Computed values

- a-InGaZnO4 at a low density of 5.53 g/cm³, Zn atom (neighbours O at 1.84 and 1.86 Å; nearest metal Ga at 2.56 Å; 1.8 Å from the defect) at an O vacancy (charge +1; the missing O was bonded to 2 Ga and 2 Zn; nearest metals Zn at 1.8 Å, Ga at 2.1 Å, Ga at 2.4 Å, Zn at 2.6 Å and Ga at 3.1 Å): r2SCAN (remark: not checked against measurements; a learned potential made the glass; the isotropic part lacks core polarization; this form is never the stable one in HSE06) A_iso(⁶⁷Zn) 182 MHz, ⁶⁷Zn hyperfine coupling Axx (smallest-magnitude principal value) 165 MHz, ⁶⁷Zn HFC tensor principal value of intermediate magnitude 177 MHz, principal ⁶⁷Zn HFCC (largest in magnitude) 204 MHz
- amorphous In-Ga-Zn oxide (In:Ga:Zn = 1:3:6), Zn atom (neighbours O at 1.88, 1.93 and 2.00 Å; nearest metal Zn at 2.63 Å; 1.56 Å from the defect) at an O vacancy holding one H (charge 0; as H on metal; the missing O was bonded to 1 Ga and 3 Zn; nearest metals Zn at 1.6 Å, Zn at 1.7 Å, Zn at 1.8 Å, Zn at 3.5 Å and Zn at 3.5 Å): r2SCAN (remark: not checked against measurements; a learned potential made the glass; the isotropic part lacks core polarization; this form is never the stable one in HSE06) A_iso(⁶⁷Zn) 52.4 MHz, ⁶⁷Zn hyperfine coupling Axx (smallest-magnitude principal value) 39.4 MHz, ⁶⁷Zn HFC tensor principal value of intermediate magnitude 48.9 MHz, principal ⁶⁷Zn HFCC (largest in magnitude) 68.9 MHz
- Ga-Zn-O in the amorphous phase (Ga:Zn at. ratio 1:1), Zn atom (neighbours O at 1.89, 1.93 and 1.97 Å; nearest metal Ga at 2.77 Å; 3.61 Å from the defect) at an O vacancy holding one H (charge 0; as H on metal; the missing O was bonded to 1 Ga and 3 Zn; nearest metals Zn at 2.0 Å, Zn at 2.0 Å, Ga at 2.0 Å, Zn at 2.1 Å and Zn at 3.6 Å): LAK on r2SCAN geometries (remark: not checked against measurements; a learned potential made the glass; the isotropic part lacks core polarization; this form is never the stable one in HSE06) A_iso(⁶⁷Zn) 149 MHz, ⁶⁷Zn hyperfine coupling Axx (smallest-magnitude principal value) 138 MHz, ⁶⁷Zn HFC tensor principal value of intermediate magnitude 139 MHz, principal ⁶⁷Zn HFCC (largest in magnitude) 171 MHz
- amorphous In-Ga-Zn oxide (In:Ga:Zn = 1:1:4), Zn atom (neighbours O at 1.94, 1.96, 1.96 and 2.03 Å; nearest metal Zn at 2.64 Å; 3.41 Å from the defect) at an O vacancy (charge +1; the missing O was bonded to 1 Ga and 2 Zn; nearest metals Ga at 1.7 Å, Zn at 1.9 Å, Zn at 2.8 Å, Ga at 3.3 Å and Zn at 3.4 Å): HSE06 on r2SCAN geometries (remark: not checked against measurements; a learned potential made the glass; the isotropic part lacks core polarization; this form is never the stable one in HSE06) A_iso(⁶⁷Zn) -8.2 MHz, ⁶⁷Zn hyperfine coupling Axx (smallest-magnitude principal value) -8.1 MHz, ⁶⁷Zn HFC tensor principal value of intermediate magnitude -8.2 MHz, principal ⁶⁷Zn HFCC (largest in magnitude) -8.4 MHz
- Ga-Zn-O in the amorphous phase (Ga:Zn at. ratio 1:5), Zn atom (neighbours O at 1.89, 1.98, 1.99 and 2.14 Å; H at 1.71 Å; nearest metal Zn at 2.77 Å; 1.71 Å from the defect) at interstitial H (charge 0; as H on metal; nearest metals Zn at 1.7 Å, Zn at 1.7 Å, Zn at 2.4 Å, Ga at 3.0 Å and Ga at 3.3 Å): HSE06 on r2SCAN geometries (remark: a learned potential made the glass; the isotropic part lacks core polarization; this form is never the stable one in HSE06) A_iso(⁶⁷Zn) -56.6 MHz, ⁶⁷Zn hyperfine coupling Axx (smallest-magnitude principal value) -34.8 MHz, ⁶⁷Zn HFC tensor principal value of intermediate magnitude -64.2 MHz, principal ⁶⁷Zn HFCC (largest in magnitude) -70.6 MHz
- Ga-Zn-O in the amorphous phase (Ga:Zn at. ratio 1:2), Zn atom (neighbours O at 1.89, 1.95 and 1.97 Å; nearest metal Ga at 2.55 Å; 5.38 Å from the defect) at an O vacancy holding one H (charge 0; as H on metal; the missing O was bonded to 2 Ga and 1 Zn; nearest metals Zn at 1.6 Å, Ga at 1.8 Å, Zn at 3.0 Å, Ga at 3.0 Å and Zn at 3.4 Å): r2SCAN (remark: not checked against measurements; a learned potential made the glass; the isotropic part lacks core polarization; this form is never the stable one in HSE06) A_iso(⁶⁷Zn) 189 MHz, ⁶⁷Zn hyperfine coupling Axx (smallest-magnitude principal value) 174 MHz, ⁶⁷Zn HFC tensor principal value of intermediate magnitude 177 MHz, principal ⁶⁷Zn HFCC (largest in magnitude) 214 MHz
- amorphous In-Ga-Zn-O (In:Ga:Zn = 1:2:1), Zn atom (neighbours O at 1.94, 1.96, 1.97 and 2.31 Å; H at 1.69 Å; nearest metal Zn at 3.10 Å; 1.69 Å from the defect) at interstitial H (charge 0; as H on metal; nearest metals Zn at 1.7 Å, Zn at 2.6 Å, Ga at 2.9 Å, Ga at 3.2 Å and Zn at 3.3 Å): HSE06 on r2SCAN geometries (remark: a learned potential made the glass; the structure isn't a minimum in HSE06; the isotropic part lacks core polarization; this form is never the stable one in HSE06) A_iso(⁶⁷Zn) -6.9 MHz, ⁶⁷Zn hyperfine coupling Axx (smallest-magnitude principal value) -13.4 MHz, ⁶⁷Zn HFC tensor principal value of intermediate magnitude 16.0 MHz, principal ⁶⁷Zn HFCC (largest in magnitude) -23.4 MHz